Calculated properties

With Boltzmann equation in r2SCAN+U, we obtain for CuBe2CoO4 [R3m] a share of the lattice thermal conductivity that is tunnelling between modes at 300 K by the Boltzmann equation in r2SCAN+U of 0.14 %, a ratio of the best direction's lattice thermal conductivity to the worst's at 300 K by the Boltzmann equation in r2SCAN+U of 2.30, a lattice thermal conductivity in its worst direction at 300 K by the Boltzmann equation in r2SCAN+U of 54.69 W/(m K), a mean width of the phonons, as a share of their frequency, at 300 K by the Boltzmann equation in r2SCAN+U of 1.22 % and a mean lattice thermal conductivity in r2SCAN+U at 300 K of 102.2 W/(m K).
With DFT-PBEsol, we obtain for Li12Ca2La2Te3 [P4/nmm] a bulk modulus of 24 GPa.